* tin lead selenide (SnPbSe2) (space group R-3m), biaxially strained by -3.6% in the (10-10) plane: DFT-r2SCAN strain-induced change in total energy 20.70 meV/atom, half-trace of the in-plane stress tensor (compression negative) -3.341 GPa
* titanium germanide (Ti5Ge3) (space group P63/mcm), uniaxially strained by -3% along [0001]: SevenNet-0 (machine-learned potential) strain-induced change in total energy 6.334 meV/atom, σ (uniaxial, tension positive) -4.167 GPa
* In2PAs (space group F-43m), -1.6% biaxial strain in the (001) plane: DFT-PBEsol strain-induced change in total energy 3.964 meV/atom, half-trace of the in-plane stress tensor (compression negative) -1.384 GPa
* rhombohedral BFO (space group R3c), +1% biaxial strain in (0001), no Poisson relaxation: SevenNet-l3i5 (machine-learned potential) strain-induced change in total energy 2.349 meV/atom, half-trace of the in-plane stress tensor (compression negative) 2.885 GPa
* spinel zinc gallate, uniaxially strained by +2.4% along [111]: DFT-PBEsol strain-induced change in total energy 4.983 meV/atom, σ (uniaxial, tension positive) 6.646 GPa
* yttrium scandium aluminum nitride (YScAl2N4) (space group Pmm2), uniaxially strained by -4.5% along [100]: PET-OMAD-S (machine-learned potential) strain-induced change in total energy 30.79 meV/atom, σ (uniaxial, tension positive) -21.16 GPa
* strontium platinum arsenide (SrPt2As2) (space group P4/nmm), biaxially strained by -2.4% in the (100) plane: DFT-PBEsol (remark: doubtful) strain-induced change in total energy 10.44 meV/atom
* titanium vanadium oxide (TiVO4) (space group Pmc21), +2% biaxial strain in (001), no Poisson relaxation: MACE-MPA-0 (machine-learned potential) strain-induced change in total energy 4.662 meV/atom, half-trace of the in-plane stress tensor (compression negative) 3.274 GPa